With OFR2, we obtain for MoCrNb [Imma] a ΔEf of 0.08 eV/atom. With HSE06, we obtain for SnBaS3 [Pnma] a ΔEf of -1.24 eV/atom. Calculations on Ru4Ni [Immm] with r²SCAN+rVV10 yield a ΔEf of 0.12 eV/atom. Calculations on Sn4AuIr [P4/mmm] with OFR2 (remark: doubtful: it includes the strain energy of another functional's geometry) yield a ΔEf of -0.20 eV/atom. With MACE-MPA-0 (machine-learned potential), we obtain for Ta2LaKO6 [Fm-3m] a ΔEf of -2.91 eV/atom. With r²SCAN, we obtain for NaCu4Se3S [P3m1] a ΔEf of -0.40 eV/atom. Calculations on Al5Ga2Sb7 [R3m] with N12 (remark: doubtful: it includes the strain energy of another functional's geometry) yield a ΔEf of -0.05 eV/atom. Calculations on K2Rb2OBr2 [I4/mmm] with r²SCAN+D4 yield a ΔEf of -1.73 eV/atom. With r²SCAN, we obtain for calcium copper oxychloride (Ca2CuO2Cl2) [I4/mmm] a ΔEf of -2.33 eV/atom. With r²SCAN+rVV10, we obtain for CuMo [P4/mmm] (remark: doubtful: it includes the strain energy of another functional's geometry) a ΔEf of 0.26 eV/atom. With GGA-PBEsol, we obtain for LiAgUF8 [I-4m2] a ΔEf of -2.72 eV/atom. With r²SCAN+rVV10, we obtain for MgScNi [Cmcm] a ΔEf of -0.31 eV/atom. Calculations on L12 PtFe3 [Pm-3m] with r²SCAN+rVV10 (remark: doubtful: it includes the strain energy of another functional's geometry) yield a ΔEf of -0.15 eV/atom. With r²SCAN+SOC, we obtain for RuVNb4 [P4/mmm] a ΔEf of -0.14 eV/atom. Calculations on Ga2PBi [I-42d] with PET-MAD-S 1.6 (machine-learned potential) yield a ΔEf of -0.20 eV/atom. With r²SCAN, we obtain for Ta4Ru [I4/m] a ΔEf of -0.25 eV/atom.